According to r²SCAN, Si4CSn3 [Pmm2] (-2% biaxial strain parallel to (001)) has an average DOS within approximately ±0.2 eV of the Fermi level of 0.125 states/eV per atom, an energy relative to the unstrained structure of 7.300 meV atom⁻¹ and a mean in-plane stress σ_∥ (positive = tensile) of -2.715 GPa.
At the r²SCAN level, In2B2As3P [Fmm2] shows a formation energy of 0.1 eV per atom.
According to PET-MAD-S 1.6 (machine-learned potential), ordered AlP0.5As0.5 [P4/mmm] (remark: without LO-TO splitting) has a highest optical phonon frequency at Γ of 282 1/cm.
At the SevenNet-0 (machine-learned potential) level, In3Pt7 [C2/m] shows a wavenumber of the lowest-lying optical phonon at the Brillouin zone centre (negative if imaginary) of 37.17 1/cm.
At the PBEsol level, InPt4La2Si3 [P-4m2] shows a spectral reflectance at 589 nm of 44.83 %, a n at 589 nm of 2.642, a k (589 nm) of 2.427, a n at 193 nm of 1.809 and a k (193 nm) of 2.147.
At the rigid-ion Morse (force field) level, SrBa3Ge2O8 [Amm2] ([100]–[010] shear strain: +3%) shows an energy relative to the unstrained structure of 1.425 meV atom⁻¹ and a shearing stress of 1.069 GPa.
At the r2SCAN+rVV10 level, Cs4MgCdSi2 [C2/m] (remark: doubtful: it includes the strain energy of another functional's geometry) shows a formation energy of -0.1 eV per atom.
At the CHGNet 0.3.0+D3(BJ) (machine-learned potential) level, ordered Zn0.5Cd0.5Se2 [P21/c] ([001]–[010] shear strain: +6.75%) shows an energy relative to the unstrained structure of 1.769 meV atom⁻¹ and a shearing stress of 0.327 GPa.
At the PBEsol level, CuPdLa2Sb2O2 [P-4m2] shows a computed energy band gap of 0.0 eV.
According to MACE-MPA-0 (machine-learned potential), Pb2GeMgTe4 [Cmmm] (at 2 gigapascals) has an average volume per atom of 30 Å3/atom.
At the mTASK level, GaBa2SbO6 [Fm-3m] (remark: doubtful) shows a directionally averaged hole effective mass (harmonic mean) of 1.044 mₑ.
According to HSE06, Sr3Ga3Ge2TaO14 [P321] has a m_e* of 0.44 mₑ.